Simulation summary

1. MgZr6Sn in P-6m2, hexagonal: DFT (PBEsol) net magnetic moment 0.00 μB/atom
2. Y3Ge6N11 in P4bm, tetragonal: r2SCAN+rVV10 net magnetic moment 0.00 μB/atom
3. Hf2C in R-3m: DFT (r2SCAN) calculated band gap 0.00 eV
4. CuZn3InS5 in C2221: DFT (r2SCAN) volume 20.2 Å³/atom
5. Li4CdO3 in R-3m, rhombohedral: DFT (r2SCAN) formation energy -1.80 eV/atom
6. Cu2BeSiS4 in I-4, tetragonal, (1 1 2)-oriented surface: HSE06, as a correction to r2SCAN+rVV10 (remark: from the mean of two faces 0.9 eV apart) ionisation energy by HSE06 7.07 eV, electron affinity by HSE06 4.08 eV
7. 2H-WSe2, arsenic-on-selenium substitution: the study of a defect (r2SCAN+rVV10, against HSE06's band edges) defect's formation energy in mid-gap, under the growth that favours it 0.25 eV
8. O1-NiO2, iron-on-nickel substitution: the study of a defect (r2SCAN+rVV10, along one configuration coordinate) width of the defect's emission band at half its height, at 300 K 0.14 eV
9. SrSiTeO6 in P312, trigonal: r2SCAN+U ΔSCF, scaled to measurement estimated energy of Ce³⁺'s lowest 4f-5d absorption 3.82 eV
10. Mg2Ni3Si in R-3m, rhombohedral, (01-15)-oriented surface, treated as non-magnetic: DFT (r2SCAN) work function 4.13 eV
11. Hf4AlC2 in Cmcm, orthorhombic, isolated P solute atom: DFT (PBEsol) heat of solution of P on C's site -2.27 eV, heat of solution of P on C's site at saturation 0.80 eV, change of volume by one atom of P on C's site 11.0 Å³
12. DyPt4P3 in P4/mmm, tetragonal: DFT (r2SCAN) (remark: 4f moments left out) net magnetic moment 0.00 μB/atom